Calculated properties

epsilon-ZrH2 (I4/mmm), at 8 GPa by DFT-PBEsol => density of states within about 0.2 eV of the Fermi level 0.166 states/eV per atom, Drude plasma energy (mean over directions) 3.961 eV, Drude plasma energy (in the basal plane) 3.896 eV, Drude plasma energy (along c) 4.089 eV, resistivity times mean free path, ρλ (mean over directions) 19.07 10⁻¹⁶ Ω m², resistivity times mean free path, ρλ (in the basal plane) 19.71 10⁻¹⁶ Ω m²
IrRhCo<sub>2</sub> intermetallic (Cm, monoclinic), -2% uniaxial strain along [010] by optB86b-vdW => density of states within about 0.2 eV of the Fermi level 1.456 states/eV per atom, mean Fermi velocity 3.113 10⁵ m/s, spin polarisation near the Fermi level -0.74 %, largest spin moment on one atom 0.994 μB
Ag<sub>3</sub>BO<sub>3</sub> (R32, rhombohedral), -2.4% uniaxial strain along [0001] by DFT (LDA) (remark: doubtful: the average over energy may be far from the value at the Fermi level itself, and can even change the other way) => density of states within about 0.2 eV of the Fermi level 0.222 states/eV per atom
cesium copper fluoride (Cs<sub>2</sub>CuF<sub>6</sub>) (Fm-3m, cubic), -1.5% biaxial strain in the (001) plane by DFT-PBEsol => density of states within about 0.2 eV of the Fermi level 0.562 states/eV per atom, spin polarisation near the Fermi level 99.71 %, largest spin moment on one atom 0.456 μB, mean in-plane stress, positive in tension -0.244 GPa
ZrAl intermetallic (P4/mmm, tetragonal) by DFT-PBEsol => density of states within about 0.2 eV of the Fermi level 0.747 states/eV per atom, mean Fermi velocity 4.909 10⁵ m/s
RuPd2NiSi4 (Pm), -1.2% uniaxial strain along [100] by LDA (VWN) => density of states within about 0.2 eV of the Fermi level 0.287 states/eV per atom
Ni<sub>2</sub>In<sub>3</sub> intermetallic (P-3m1, trigonal) by DFT-PBEsol => density of states within about 0.2 eV of the Fermi level 0.339 states/eV per atom, Drude plasma energy (mean over directions) 5.183 eV, Drude plasma energy (in the basal plane) 5.549 eV, Drude plasma energy (along c) 4.359 eV, resistivity times mean free path, ρλ (mean over directions) 14.06 10⁻¹⁶ Ω m², resistivity times mean free path, ρλ (in the basal plane) 12.49 10⁻¹⁶ Ω m²
collapsed tetragonal CaFe<sub>2</sub>As<sub>2</sub>, -1.6% biaxial strain in the (110) plane by DFT-PBEsol => density of states within about 0.2 eV of the Fermi level 0.481 states/eV per atom, energy relative to the unstrained cell 5.846 meV/atom, mean in-plane stress, positive in tension -3.726 GPa